Q: What does DFT-LDA give for a free-standing 2D crystal of orthorhombic GeAsSe (Pnna, No. 52) (1L)?
A: The calculated band gap is 1.81 eV.